First-principles data

We ran PET-OMAD-S (machine-learned potential) on a sheet of SnTe and found that its formation energy is -0.19 eV/atom.
We ran DFT (LDA) on Pb3 Sn1 Te4 (space group R3m) (remark: doubtful: it includes the strain energy of another functional's geometry) and found that its formation energy is -0.33 eV/atom.
We ran DFT (PBEsol) on L12 NbIr₃ and found that its formation energy is -0.63 eV/atom.
We ran MACE-MPA-0 (machine-learned potential) on Al8 Ca1 Co2 In1 (space group Cmmm) and found that its formation energy is -0.29 eV/atom.
We ran PBE+D3(BJ) on Nb2 O9 Pb1 Sb2 (space group I4/mmm) and found that its formation energy is -1.97 eV/atom.
We ran DFT (PBE) on Bi1 In2 La1 O6 (space group R32) (remark: doubtful: it includes the strain energy of another functional's geometry) and found that its formation energy is -1.86 eV/atom.
We ran SevenNet-0 (machine-learned potential) on Ag2 Al2 Au3 Cu2 (space group P3m1) and found that its formation energy is -0.15 eV/atom.
When Cs1 Pt2 S3 (space group R3̄m) is calculated with rSCAN (remark: doubtful: it includes the strain energy of another functional's geometry), the formation energy is -0.83 eV/atom.
We ran MACE-MPA-0 (machine-learned potential) on Cd5 O6 Sn1 (space group P31m) and found that its formation energy is -1.18 eV/atom.
We ran DFT (PBEsol) on Ti2GaC MAX phase (space group P63/mmc) and found that its formation energy is -0.85 eV/atom.
We ran r2SCAN+rVV10 on Ni3 Sb1 (space group R3̄m) (remark: doubtful: it includes the strain energy of another functional's geometry) and found that its formation energy is 0.47 eV/atom. Experimentally, Ni3 Sb1 (δ, Pmmn) has a formation enthalpy of -75.3 kJ/mol.
When LiGaS₂ (lithium gallium disulfide) (space group R3m) is calculated with DFT (PBE), the formation energy is -0.85 eV/atom.